DFT results

At the HSE level, tetragonal Ag2CoI4 [P-42m, #111] (magnetic ordering: 120° spiral) shows a calculated electronic band gap of 2.76 eV.